With DFT-r2SCAN, we obtain for the Be_Ga-Be_i complex in wurtzite GaN (charge +1, Cs symmetry, local vibrational mode: the 2nd highest of 10) a harmonic wavenumber shift Δν for ¹⁵N-for-¹⁴N substitution at one nitrogen atom 1.68 Å from the defect's beryllium of -8.6 1/cm.